{"formula": "Li4Cl3Br", "sg": "C2/m", "case": "(010) surface, 5.5 Å film", "xc": "GGA-PBE", "electron affinity [eV]": 1.94}
{"formula": "Ti4N4Cl3Br", "sg": "Fmm2, #42", "xc": "DFT-LDA", "theoretical smallest direct gap [eV]": 0.489}
{"formula": "SrF2", "sg": "Pnma", "case": "S substituting for F (3-fold site), 1 in 16", "xc": "GGA-PBE", "theoretical widest gap near the Fermi level [eV]": 4.677, "theoretical gap between filled and empty levels [eV]": 0.498}
{"formula": "LiMg2", "sg": "P63/mmc", "case": "(0001) surface, 15.1 Å film", "xc": "r2SCAN+D3(BJ)", "work function [eV]": 3.93}
{"formula": "Ga3N2As(100) surface", "sg": "Imm2, #44", "case": "5.1 Å slab", "xc": "DFT-LDA", "remark": "doubtful: it includes the strain energy of another functional's geometry", "surface energy [J/m²]": 1.21}
{"formula": "zirconium titanium silicide ZrTiSi2", "sg": "Pmc21, #26", "case": "(010) surface plane, 15.5 Å slab", "xc": "RPBE", "density of states within about 0.2 eV of the Fermi level [states/eV per atom]": 0.643}
{"formula": "Sr2ZrTiO6", "sg": "I4/m", "case": "(100) surface, 5.6 Å film", "xc": "B3LYP", "ionization potential [eV]": 6.52}
{"formula": "Al10Sb5PAs4", "sg": "P1", "xc": "r2SCAN meta-GGA", "mean electron effective mass [electron masses]": 0.35}
{"formula": "α-cristobalite SiO2", "sg": "P41212", "case": "(100) surface, 5.1 Å film", "xc": "HSE06@PBE", "theoretical band gap [eV]": 7.53, "experiment": "bulk SiO2 (amorphous): band gap 8.9 eV (approximate)"}
{"formula": "orthorhombic germanium monoselenide", "xc": "GLLB-SC", "mean electron effective mass [electron masses]": 0.25}
{"formula": "silver subfluoride (Ag2F)", "sg": "P-3m1", "case": "Cd substituting for Ag, 1 in 18", "xc": "r2SCAN meta-GGA", "density of states within about 0.4 eV of the Fermi level [states/eV per atom]": 0.129}
{"formula": "wurtzite carborundum(11-20) surface", "case": "slab thickness 4.6 Å, H-passivated", "xc": "PBE+D3", "remark": "doubtful: it includes the strain energy of another functional's geometry", "surface energy relative to the bulk and H2 molecules [J/m²]": 0.107}